amorphous Si3N4 with 4.3 F and 4.3 NH per nm², surface Si atom (bonded to 3 N, and to O of the adsorbate; 3.8 Å below the adsorbate-free surface's top heavy atom; one of 2 alike) beside adsorbed atomic O, coverage 0.86 per nm² by PBEsol ΔSCF on r2SCAN+rVV10 geometries (remark: its lab check passed, but had no case like this; one small patch, and a learned potential made the glass; the surface is metastable, as it has a lower form; a bond of the surface opens) -> Si 2p3/2 BE (vs. E_vac of the adsorbate-free surface, one-point calibration to experiment) 106.70 eV, binding energy offset of the silicon 2p3/2 photoemission peak from the substrate's own peak -0.16 eV
bare cubic TaN(100), distorted, Si atom (bonded to 4 Cl, and to Ta of the surface) of intact adsorbed SiCl4, coverage 0.65 per nm² by r2SCAN ΔSCF on r2SCAN+rVV10 geometries (remark: its lab check passed, but had no case like this; the thin slab distorts; the surface is metastable, as it has a lower form; partly dissociated, with a bond stretched by over 18%; the slab is probably too thin, so it may be 0.4 eV off; at best metastable, as a reacted form is lower) -> Si 2p3/2 binding energy (referenced to the Fermi level, calibrated to one measured line) 101.85 eV
amorphous Al2O3 with a surface OH density of 7.2 nm⁻², Si atom (bonded to 3 O and C) of intact adsorbed (3-aminopropyl)triethoxysilane, coverage 0.45 per nm² by r2SCAN ΔSCF on r2SCAN+rVV10 geometries (remark: its lab check passed, but had no case like this; one small patch, and a learned potential made the glass; the surface is metastable, as it has a lower form) -> Si 2p3/2 BE (vs. E_vac of the adsorbate-free surface, one-point calibration to experiment) 107.14 eV
clean Rh(111) surface, Si atom (in SiH; bonded to H, and to 3 Rh of the surface) of the adsorbed product of the step SiH2Cl* → SiH2* + Cl* (earlier: SiH2Cl2 dissociates at its bond to Cl), coverage 1.01 per nm² by RPBE ΔSCF on r2SCAN+rVV10 geometries (remark: its lab check passed, but had no case like this; the product may have lower forms) -> Si 2p3/2 binding energy (referenced to the Fermi level, calibrated to one measured line) 99.11 eV
clean Si0.5Ge0.5(100)-p(2×2) with buckled dimers, surface Si atom (bonded to Si and 2 Ge, and to Cl of the adsorbate; 0.4 Å below the adsorbate-free surface's top heavy atom; one of 2 alike) beside reacted Cl2 (split into 2 × Cl (on Si)), coverage 0.82 per nm² by r2SCAN ΔSCF on r2SCAN+rVV10 geometries (remark: one random arrangement of the alloy; other products may be lower) -> Si 2p3/2 BE (vs. E_vac of the adsorbate-free surface, one-point calibration to experiment) 104.75 eV, binding energy offset of the silicon 2p3/2 photoemission peak from the substrate's own peak 0.54 eV, initial-state part of BE(Si 2p3/2) − BE(substrate Si 2p3/2) 0.38 eV, final-state contribution to the Si 2p3/2 core-level shift relative to the substrate peak 0.16 eV
clean (001)-oriented C54 TiSi2 surface, surface Si atom (bonded to 4 Ti and Si, and to Zr of the adsorbate; 0.1 Å below the adsorbate-free surface's top heavy atom) beside intact adsorbed ZrCp(NMe2)3, coverage 0.64 per nm² by r2SCAN ΔSCF on r2SCAN+rVV10 geometries (remark: its lab check passed, but had no case like this; the thin slab distorts; the surface is metastable, as it has a lower form; at best metastable, as a reacted form is lower) -> Si 2p3/2 binding energy (referenced to the Fermi level, calibrated to one measured line) 98.84 eV, binding energy offset of the silicon 2p3/2 photoemission peak from the substrate's own peak -0.13 eV, initial-state part of BE(Si 2p3/2) − BE(substrate Si 2p3/2) -0.05 eV, final-state contribution to the Si 2p3/2 core-level shift relative to the substrate peak -0.08 eV
amorphous InGaZnO4 with a surface OH density of 6.9 nm⁻², Si atom (in ClH2OSi; bonded to H, O and Cl, and to O of the surface) of the adsorbed product of the step O-SiHCl2* + H2O → O-SiHCl(OH)* + HCl (earlier: SiHCl3 binds at O-H and loses Cl as HCl), coverage 0.86 per nm² by r2SCAN ΔSCF on r2SCAN+rVV10 geometries (remark: its lab check passed, but had no case like this; one small patch, and a learned potential made the glass; the surface is metastable, as it has a lower form; the product may have lower forms) -> Si 2p3/2 BE (vs. E_vac of the adsorbate-free surface, one-point calibration to experiment) 106.87 eV
F-terminated Si(100)-(2×1) (one F per dimer atom), surface Si atom (bonded to F and 2 Si, and to F of the adsorbate; 1.5 Å below the adsorbate-free surface's top heavy atom; one of 2 alike) beside reacted SF6 (split into F4S (with no bond to the surface) and 2 × F (on Si)), coverage 0.85 per nm² by r2SCAN ΔSCF on r2SCAN+rVV10 geometries (remark: its lab check passed, but had no case like this; other products may be lower) -> Si 2p3/2 BE (vs. E_vac of the adsorbate-free surface, one-point calibration to experiment) 107.77 eV, binding energy offset of the silicon 2p3/2 photoemission peak from the substrate's own peak 2.23 eV, initial-state part of BE(Si 2p3/2) − BE(substrate Si 2p3/2) 1.29 eV, final-state contribution to the Si 2p3/2 core-level shift relative to the substrate peak 0.94 eV
bare diamond(100) with an (2×1) reconstruction of symmetric dimers, Si atom (in C4H12NSi; bonded to N and 2 C, and to C of the surface) of reacted SiMe3(NMe2) (split into C4H12NSi (on C) and CH3 (on C)), coverage 0.99 per nm² by HSE06 ΔSCF on r2SCAN+rVV10 geometries (remark: its lab check passed, but had no case like this; other products may be lower) -> Si 2p3/2 BE (vs. E_vac of the adsorbate-free surface, one-point calibration to experiment) 106.36 eV
bare NiSi(010), in the setting Pnma, whose b is the shortest axis, surface Si atom (bonded to 4 Ni and Si, and to C of the adsorbate; level with the adsorbate-free surface's top heavy atom) beside intact adsorbed CoCp2, coverage 0.89 per nm² by RPBE ΔSCF on r2SCAN+rVV10 geometries (remark: its lab check passed, but had no case like this; the thin slab distorts; the surface is metastable, as it has a lower form; partly dissociated, with a bond stretched by over 18%; a bond of the surface opens) -> Si 2p3/2 binding energy (referenced to the Fermi level, calibrated to one measured line) 99.52 eV, binding energy offset of the silicon 2p3/2 photoemission peak from the substrate's own peak -0.15 eV
bare monoclinic-phase HfO2 (-111) substrate, Si atom (in Cl3Si; bonded to 3 Cl, and to Hf of the surface) of the adsorbed product of the step SiCl3* → SiCl2* + Cl* (earlier: Si2Cl6 dissociates at its bond to SiCl3; SiCl3 = trichlorosilyl), coverage 0.76 per nm² by r2SCAN ΔSCF on r2SCAN+rVV10 geometries (remark: its lab check passed, but had no case like this; the product may have lower forms) -> Si 2p3/2 BE (vs. E_vac of the adsorbate-free surface, one-point calibration to experiment) 106.80 eV
bixbyite (Ia-3) In2O3 with a hydroxylated (111) face carrying bridging OH at an areal density of 3.4 nm⁻², Si atom (in C4H13N2Si; bonded to H and 2 N, and to O of the surface) of the adsorbed product of the step O-H* + SiH(NMe2)3 → O-SiH(NMe2)2* + HNMe2, coverage 0.56 per nm² by PBEsol ΔSCF on r2SCAN+rVV10 geometries (remark: its lab check passed, but had no case like this; the product may have lower forms) -> Si 2p3/2 BE (vs. E_vac of the adsorbate-free surface, one-point calibration to experiment) 105.58 eV
dried amorphous SiO2, with strained, exposed Si and 1.4 free OH per nm², surface Si atom (bonded to 4 O, and to N of the adsorbate; 1.0 Å below the adsorbate-free surface's top heavy atom) beside intact adsorbed Sn(NMe2)4, coverage 0.69 per nm² by r2SCAN ΔSCF on r2SCAN+rVV10 geometries (remark: its lab check passed, but had no case like this; one small patch, and a learned potential made the glass; the surface is metastable, as it has a lower form) -> Si 2p3/2 BE (vs. E_vac of the adsorbate-free surface, one-point calibration to experiment) 108.57 eV, binding energy offset of the silicon 2p3/2 photoemission peak from the substrate's own peak -0.24 eV, initial-state part of BE(Si 2p3/2) − BE(substrate Si 2p3/2) 0.26 eV, final-state contribution to the Si 2p3/2 core-level shift relative to the substrate peak -0.50 eV
hydroxylated wurtzite ZnO(0001), with 5.6 bridging OH per nm², Si atom (in H8NSi3; bonded to 2 H and N, and to O of the surface; Si-N 1.80 Å, Si-surface O 1.60 Å) of reacted trisilylamine (split into H8NSi3 (on O and Zn) and H (on Zn)), coverage 0.92 per nm² by PBEsol ΔSCF on r2SCAN+rVV10 geometries (remark: its lab check passed, but had no case like this; the slab has an unscreened polarization field; the slab's own field lowers the top's lines by roughly 0.2 eV against the substrate's; other products may be lower) -> Si 2p3/2 BE (vs. E_vac of the adsorbate-free surface, one-point calibration to experiment) 104.40 eV
clean Cu(111) surface, Si atom (bonded to 3 O and C) of intact adsorbed SiPh(OMe)3, coverage 0.67 per nm² by RPBE ΔSCF on r2SCAN+rVV10 geometries (remark: its lab check passed, but had no case like this) -> Si 2p3/2 binding energy (referenced to the Fermi level, calibrated to one measured line) 102.30 eV
bare (110) face of InP, Si atom (in ClH2Si; bonded to 2 H and Cl, and to P of the surface) of reacted SiH2Cl2 (split into ClH2Si (on P) and Cl (on In)), coverage 0.68 per nm² by HSE06 ΔSCF on r2SCAN+rVV10 geometries (remark: its lab check passed, but had no case like this; other products may be lower) -> Si 2p3/2 BE (vs. E_vac of the adsorbate-free surface, one-point calibration to experiment) 106.55 eV
bare Al(111), Si atom (in Cl3Si; bonded to 3 Cl, and to Al of the surface) of the adsorbed product of the step SiCl4 → SiCl3* + Cl*, coverage 0.91 per nm² by RPBE ΔSCF on r2SCAN+rVV10 geometries (remark: its lab check passed, but had no case like this; the product may have lower forms) -> Si 2p3/2 binding energy (referenced to the Fermi level, calibrated to one measured line) 101.46 eV
Ru(0001), with a quarter layer of O in hcp hollows (2×2), Si atom (bonded to 2 H and 2 N) of intact adsorbed SiH2(NHtBu)2, coverage 0.57 per nm² by r2SCAN ΔSCF on r2SCAN+rVV10 geometries (remark: its lab check passed, but had no case like this; at best metastable, as a reacted form is lower) -> Si 2p3/2 binding energy (referenced to the Fermi level, calibrated to one measured line) 100.76 eV